DFT results

O diffusion along the coincidence interface of Ir(111) with bcc Ta(110), matched at 6:5 surface cells, rotated by 19.5°, Ta strained by 0.8% and -1.3% / RPBE (remark: the same calculation in r2SCAN missed its lab check; an idealized interface; the defect probably lies lower away from the interface) / relative stability of the O interstitial (energy above the lowest-energy O state there): 0.00 eV